DFT results

When low quartz (SiO$_2$) is calculated with r2SCAN+D3(BJ)-ATM, the relative total energy (I41/amd phase taken as zero) is -59.43 meV per atom.
We ran MACE-MPA-0+D3(BJ) (machine-learned potential) on ZrHfO$_4$ (I4$_1$/a) and found that its relative total energy (I41/amd phase taken as zero) is -24.67 meV per atom.